r2SCAN+rVV10 run on SiAsBr (space group P2_1/m) finished: lowest zone-center optical phonon frequency = 34 1/cm, maximum phonon frequency ω_max at Γ (with NAC) = 543 1/cm